Calculated properties

Q: What does r2SCAN+rVV10//rev-vdW-DF2 give for the splitting of surface-bound CH₃CH₂I into surface-bound CH₃CHI and one H adatom on Ru(0001) with C6H5C2H5 preadsorbed at an areal density of 1.3 nm⁻² (1.59 nm² cell, PhEt: ethylbenzene) (remark: the same calculation in rev-vdW-DF2 missed its lab check on clean surfaces' barriers; the clean surface's cell may differ in width; the clean surface's value is doubtful; further bonds break past the saddle; the top lies below the separated reactants or products)?
A: The E_TS(covered) − E_TS(clean), both relative to the gas phase is 1.05 eV.